A freestanding 1.34 nm (100) film of tantalum carbide (TaC) (space group Fm-3m) (6-layer slab) was studied in r²SCAN (remark: this method missed its lab check on elements' work functions), where its electron work function equals 3.57 eV. Within r²SCAN+rVV10, a bilayer of α-In2Se3-type Al2Te3 (fourfold side down) sliding from AbBcA BaAcB to AbBcA CbBaC stacking (sites lettered from the bottom, anions in capitals) (remark: not checked against measurements; rough, as the gap is nearly or fully closed; a change to the β form may be easier than sliding) is found to have a sliding barrier (out of AbBcA BaAcB stacking) of 18.53 meV per unit cell, a sliding barrier per area (out of AbBcA BaAcB stacking) of 1.282 meV/Å² and a sliding barrier (out of AbBcA CbBaC stacking) of 16.88 meV per unit cell. Within DD-PBE0 on HSE06 geometries, the (Al(Si)–H(i)) defect complex in ZrSiO4 (space group I4_1/amd) (charge +1, spin 1/2, about C1 symmetry, nucleus: O with 1 Si at 1.63 Å and 2 Zr at 2.13 to 2.34 Å, 2.68 Å from the atom with the most spin) is found to have a ¹⁷O isotropic hyperfine coupling constant of -9.99 MHz, an anisotropic ¹⁷O hyperfine coupling constant b (A∥ = a + 2b) of -10.2 MHz, a ¹⁷O NQCC of 3.08 MHz and a spin-up minus spin-down electron count in the atom's Voronoi cell of 0.056 electrons. Within r²SCAN+rVV10, the band of the antisymmetric C-H stretch of CH3 bonded to N (one mode per cell) at the reacting site after the step N-Hf(NH2)(NEtMe)2* + NH3 → N-Hf(NH2)2(NEtMe)* + HNEtMe (earlier: Hf(NEtMe)4 binds at N-H and loses NEtMe as HNEtMe, then NH3 replaces the grafted group's NEtMe with NH2, releasing HNEtMe) on NH2/NH-terminated β-Si3N4(0001) (6.0 NH2 nm⁻², 6.0 NH nm⁻²) (A_cell = 1.5 nm²) (remark: not checked against measurements; the product may have lower forms) is found to have an IR intensity per cell with the field normal to the surface of 2.0 km/mol. A Cl atom (in Cl2P; bonded to P, and to Ti of the surface; one of 2 alike) of reacted PCl3 (split into Cl2P (on Ti) and Cl (on Ti)) on bare TiN(100) surface (adsorption density 0.86 nm⁻²) was studied in r²SCAN ΔSCF on r²SCAN+rVV10 geometries (remark: not checked against measurements; other products may be lower), where its Cl 2p3/2 binding energy shift relative to Cl bonded to P in gas-phase PCl3 (work function of the adsorbate-free surface added) equals -4.10 eV, its Cl 2p3/2 BE shift, initial-state part (adsorbate-free surface WF added, reference: Cl bonded to P in gas-phase PCl3) equals -1.52 eV and its Cl 2p3/2 BE shift due to final-state effects, referenced to Cl bound to P in PCl3 vapor (WF of the adsorbate-free surface added to the BE) equals -2.58 eV. The reaction O-Zr(NEt2)3* + H2O → O-Zr(NEt2)2(OH)* + HNEt2 (co-reactant's ligand exchange; following O-H* + Zr(NEt2)4 → O-Zr(NEt2)3* + HNEt2; the grafted Zr is bonded to two O of the surface) on hydroxylated monoclinic ZrO2(-111), with 4.5 bridging OH per nm² (lateral cell size 1.33 nm²) was studied in r²SCAN+rVV10 (remark: this method missed its lab check on barriers; the barrier may be largely the molecule's release from another site), where its intrinsic activation energy (adsorbed state to transition state) equals 1.30 eV and its barrier height measured from the separated reactants equals 0.01 eV. An O atom (bonded to 2 In and 1 Ga; 1.84 Å from the defect) at interstitial H (charge +1; as a hydroxyl; nearest metals Ga at 2.4 Å, In at 2.6 Å, In at 2.7 Å, In at 2.9 Å and Ga at 3.1 Å) in non-crystalline In-Ga oxide of metal composition In:Ga = 1:2 was studied in r²SCAN (remark: such values missed their lab check; a learned potential made the glass), where its ¹⁷O NMR quadrupolar coupling parameter C_Q equals 4.83 MHz and its ηQ equals 0.34. Within PBEsol ΔSCF on r²SCAN+rVV10 geometries, a C atom (bonded to 3 H and N; one of 2 alike) of intact adsorbed 1,3-dimethylimidazol-2-ylidene on adsorbate-free Co(0001) (adsorption density 1.19 nm⁻²) (remark: its lab check passed, but had no case like this; the hole is probably overscreened in this small cell) is found to have a C 1s core-level binding energy relative to EF (calibrated against one experimental peak) of 285.84 eV. gaseous Fe(C8H15N2O)2 (C8H15N2O has SMILES CC([O-])=C(C)N=NC(C)(C)C) (from the crystal structure (P21, Z = 6, primitive cell)) was studied in r²SCAN on an unrelaxed geometry taken from a crystal, where its energy difference E(S = 1) minus E(S = 2) equals 84 kJ mol⁻¹ and its energy difference E(S = 0) minus E(S = 2) equals 154 kJ mol⁻¹. Within detailed balance with unit sticking on r²SCAN+rVV10//rev-vdW-DF2, AlH2(Me-amd) adsorbed on Al-terminated NiAl(100) (Me-amd: N,N'-dimethylacetamidinate) (remark: the same calculation in rev-vdW-DF2 missed its lab check on binding energies) is found to have a log10(k_des/s⁻¹) at 200 °C of -21.0, a log10(k_des/s⁻¹) at 300 °C of -13.6 and a log10(k_des/s⁻¹) at 400 °C of -8.5. Within ωB97M-V/SMD//B3LYP-D4, the aqueous cleavage of the Si-O bond of Si(CH=CH2)(CH3)2-OSiH3 (a cluster model of a silylated oxide or low-k film) by H3PO4 (3 further explicit waters, etchant at 1 mol/L, direct path with no adduct) (remark: this method missed its lab check) is found to have a ΔG‡ component at 25 °C from the electronic energy in vacuum of -18.6 kJ mol⁻¹, a contribution of implicit solvation to the free energy of activation at 25 °C of 58.0 kJ mol⁻¹, a ZPE part of the Gibbs barrier (25 °C) of 0.6 kJ mol⁻¹, a thermal enthalpy term in the activation free energy at 25 °C of -1.3 kJ mol⁻¹ and a −TΔS‡ at 25 °C of 57.9 kJ mol⁻¹. Within spin-polarized r²SCAN+rVV10 on geometries relaxed without spin, a short-circuited Pt(111)/Hf0.5Zr0.5O2(111)/Pt(111) capacitor with the film in the ferroelectric Pca2_1 phase (6 cation planes thick, ordered alloy, fcc Pt strained to fit the film, abrupt single-domain model, polarization counted from cubic fluorite, with W in place of all the outermost cations and 1 O added for each outermost cation at its top interface, at the bottom electrode) (remark: the same calculation in r2SCAN+rVV10 missed its lab check; an electrode reconstructed; sensitive to spin; includes any change in the interface's bonding) is found to have an n-type Schottky barrier for P away from the electrode relative to P toward it of -0.06 eV. Within optB88-vdW//rev-vdW-DF2, hydrogen transfer to the surface (N(CH3)2* → CH3NCH2* + H*) on θ-CuAl2(001) with Al termination and an initial O adatom density of 13.7 nm⁻² (lateral cell area: 1.46 nm²) (remark: the same calculation in rev-vdW-DF2 missed its lab check on clean surfaces' barriers; the surface itself rearranges; the layer rearranges into a lower form than its reference; the layer has a lower arrangement that the search missed; the barrier may be too high, as the path starts above the reactants' lowest state; counts from the reactant's rearranged layer; the top may be too high, as its layer is in a higher form than the reactant's; may include a further rebuilding of the surface) is found to have an Ea from the adsorbed reactant of 2.35 eV. Within r²SCAN, the (Ca(Al)–H(i)) defect complex in aluminum nitride (AlN) (total magnetic moment 0 μB for q = 0 and 1 μB for q = -1, metastable configuration at q = -1) (remark: one charge is never the lowest (negative U); from an extrapolated curve; such values missed their lab check) is found to have an E_rel (q = -1, from the q = 0 geometry) of 1.82 eV. Within rev-vdW-DF2//r²SCAN+rVV10, the reaction Al* + DME(g) → Al(DME)* (DME = 1,2-dimethoxyethane) at a top Al atom (originally bonded to 5 F) on five-coordinate site of α-AlF3(01-12) (A = 1.92 nm² per surface cell) (remark: not checked against measurements) is found to have a reaction energy of ligand uptake of -2.25 eV. The ligand transfer F* + NbCl5 → Cl* + NbFCl4, which hands Cl to a top Zn atom (originally bonded to 5 F) on ZnF2(110) (1.65 nm² cell) was studied in r²SCAN+rVV10 (remark: the saddle may be that of another motion), where its QTAIM charge of the reacting Zn atom in the transition state equals 1.46 e, its QTAIM charge of the reacting F atom in the transition state equals -0.71 e, its QTAIM charge of the reacting Nb atom in the transition state equals 2.52 e and its QTAIM charge of the reacting Cl atom in the transition state equals -0.61 e. Within HSE, a Si dangling bond (backed by two Si and one O) with As in place of the Si near the interface of SiO2 on Si0.75Ge0.25(001) strained to Si (in the Si0.75Ge0.25, 0.8 Å away from interface 2) (remark: one site in one model; not checked against measurements) is found to have a passivation reaction energy (negative if exothermic) exchanging atoms with grey As and Si (Fermi level at mid-gap of Si0.75Ge0.25) of 0.01 eV. A B(i) center in tantalum nitride (Ta4N5) (space group I4/m) (preferred site, B with 3 N nearest neighbors, B2H6 as B source and H2 as by-product) was studied in RPBE on rescaled r²SCAN geometries (remark: not checked against measurements), where its E_sol (no ZPE) equals 3.10 eV and its solution energy including r2SCAN zero-point energy equals 2.82 eV. the intermediate in the aqueous cleavage of the Sn-N bond of SnF3-NHSn(OH)3 (a cluster model of the oxidised surface of a nitride of Sn) by HF with H3O⁺ (3 further explicit waters, etchant at 1 mol/L, its parts already together, a path on which the metal first binds the new group; at this point: with the bond whole and a new group other than water on the metal) was studied in ωB97M-V/SMD//B3LYP-D4, where its Sn–N(leaving group) Wiberg bond index equals 0.48, its charge of the central Sn in Knizia's intrinsic atomic orbital scheme equals 2.10 e, its IAO charge q(N) of the leaving atom equals -0.94 e and its Wiberg bond index of the newly formed Sn–O bond equals 0.39. Within r²SCAN, an O atom (bonded to 1 In, 1 Ga and 1 Zn; 2.98 Å from the defect) at an O vacancy with one H 3.6 Å away (charge -1; as H on metal; the missing O was bonded to 2 In and 1 Zn; the metals nearest to the vacant site are Zn at 1.4 Å, Ga at 1.5 Å, In at 2.4 Å, Zn at 2.9 Å and Zn at 3.5 Å) in amorphous InGaZnO4 (cooled at 3 K/ps) (remark: not checked against measurements; a learned potential made the glass; metals trap two of the electrons, and in HSE06 such forms are almost never as stable as charge +1; without the cell's charged background, about 0.2 eV higher per unit of positive charge; with the core hole its sign may differ) is found to have an O 1s BE shift (initial state only) vs. mean O BE of the defect-free film of 0.22 eV and an initial-state ΔBE(O 1s) vs. the same atom without the defect of 0.22 eV. the transition state of the gas-phase oxidative addition RhCl3 + CH3CH2I → Rh(C2H5)Cl3I (triplet path) was studied in ωB97X-D3(BJ), where its breaking C–I bond length equals 2.70 Å, its MBO(C–I) for the breaking bond equals 0.39, its bond-forming Rh···C distance equals 2.39 Å, its Mayer bond order between the bond-forming Rh and C atoms equals 0.50, its bond-forming Rh···I distance equals 2.54 Å and its Mayer bond order between the bond-forming Rh and I atoms equals 0.86. a C dangling bond bonded to three Si atoms near the interface between nitrided SiO2 and the polar faces of 4H-SiC (0.9 Å into the 4H-SiC from interface 2, the C face, (000-1), of 4H-SiC against nitrided SiO2, total charge 0, reaction: C-H + H′2 → C-H′ + HH′) was studied in r²SCAN + harmonic transition-state theory (remark: one path at one site in one model; only H's modes are counted; no tunnelling; the same calculation in HSE06 missed its lab check), where its forward-rate isotope ratio, H over D, at T = 125 °C equals 3.7, its forward-rate isotope ratio, H over D, at T = 400 °C equals 2.3, its ratio of reverse rate constants for H and D, kr(H)/kr(D), at 125 °C equals 3.7 and its ratio of reverse rate constants for H and D, kr(H)/kr(D), at 400 °C equals 2.3. Within r²SCAN, a Pd(Al) center in IrAl intermetallic (space group Pm-3m) (remark: not checked against measurements; the ideal crystal is unstable in this method; may not be converged with the cell's size) is found to have a Pd impurity formation energy, referenced to bulk Pd and bulk Al of 2.22 eV. Within r²SCAN, AlN, layered hexagonal, buckling suppressed by constraint, cation-site dopants Mg (25%) and Ge (25%) (stress-free, Al24Mg12Ge12N48 SQS supercell, one configuration) (remark: the same calculation in HSE06 missed its lab check) is found to have a calculated energy band gap (counting any defect levels) of 1.5 eV.